Calculated properties

DFT-r2SCAN gives Hf3 N5 Sc1 (space group Cmcm) a calculated least direct gap of 0.57 eV.

r2SCAN+rVV10 gives alpha-MnS a calculated least direct gap of 2.09 eV.

DFT-HSE06 predicts that As4 Br2 Hg3 O12 (space group P-1) has a calculated least direct gap of 2.69 eV.

PBE0 predicts that Ni1 O4 Te1 (space group P21/c) has a calculated least direct gap of 3.56 eV and a density of 6.33 g/cm³.

DFT-HSE06 gives Bi1 O2 Sb1 Se1 (space group I4mm) a calculated least direct gap of 1.99 eV.

r2SCAN+U gives Cu1 F5 Mo1 (space group P-1) a calculated least direct gap of 1.29 eV.

DFT-r2SCAN predicts that Al4 Ga1 N5 (space group P3m1) has a calculated least direct gap of 2.00 eV.

HSE06+D3 gives Sb2SiSe5 (space group P21/c) a calculated least direct gap of 0.82 eV and a density of 5.25 g/cm³.

DFT-HSE06 gives O3 Pb1 Tc1 (space group R-3c) a calculated least direct gap of 2.59 eV.

r2SCAN+U gives As2 Cu1 O6 (space group C2/m) a calculated least direct gap of 2.03 eV.

r2SCAN+U predicts that Cu5 Fe1 In6 O13 (space group P-6m2) has a calculated least direct gap of 1.08 eV.

HSE06+D3 gives AgRuO(PO4) (space group Pnna) a calculated least direct gap of 1.90 eV and a density of 5.27 g/cm³.